Simulation summary

Calculations on V_Si close to the interface between nitrided SiO₂ and the polar faces of 4H-SiC (5.8 Å into the 4H-SiC from interface 1, the Si face, (0001), of 4H-SiC against nitrided SiO2, at a site bonded to 4 C) with HISS (remark: one site in one model; one charge is only metastable; the same calculation in HSE06 missed its lab check) yield a thermodynamic transition level ε(-2/-3) relative to the 4H-SiC valence band maximum of 3.77 eV.